[HSE06] Al2Cu, thin (010)-oriented layer, ≈8-Å-thick layer, film plane {110} in the underlying cubic frame, outermost Cu exchanged for Co: work function = 4.26 eV
[HSE06] Ge2S3Se5Sn2, In_Ge (next to 2 S and 4 Se) in a sheet, substituted fraction x = 1/4 (remark: doubtful): work function = 6.61 eV
[PBEsol] AlAu2, thin (110)-oriented layer, around 8 angstroms thick, outermost aluminum swapped out for magnesium (remark: doubtful): work function = 4.28 eV
[PBEsol] Sc4Rh2CoPd (R-3m), (10-10) surface, 6.5 Å film: work function = 3.41 eV
[HSE06] (101)-oriented Ir4Nb5Pd surface (P4/mmm), film thickness 5.6 Å: work function = 4.03 eV
[PBEsol] (10-11)-oriented Nb4Sn2V surface (R-3m), film thickness 8.0 Å: work function = 3.80 eV
[r2SCAN] Pt4Au5 (I4/mmm), (110) surface, 6.0 Å film: work function = 5.68 eV
[HSE06] (010)-oriented Au5CoIn4 surface (Cm), film thickness 4.4 Å: work function = 4.37 eV
[r2SCAN+rVV10] (101)-oriented Al4Co2Cu surface (I4/mmm), film thickness 11.0 Å: work function = 4.28 eV
[r2SCAN] TiMoN (I41md), (110) surface, 4.4 Å film: work function = 3.61 eV
[r2SCAN+rVV10] (001)-oriented AsNbNi surface (Pnma), film thickness 7.2 Å: work function = 3.96 eV
[TM] HfSTe5Zr2 (Cm), atomically thin sheet, 2-layer-thick film: work function = 4.92 eV
[r2SCAN] In2Te, thin (100)-oriented layer, around 9 angstroms thick, outermost indium swapped out for silver: work function = 4.75 eV
[PBEsol] (110)-oriented MoSbTi2 surface (P4/mmm), film thickness 7.2 Å: work function = 4.40 eV
[HSE06] (11-20)-oriented Au2MgYZn2 surface (P-3m1), film thickness 8.9 Å: work function = 4.14 eV
[HSEsol] (101)-oriented Ag4Ca5Zn surface (P4/mmm), film thickness 10.7 Å: work function = 3.22 eV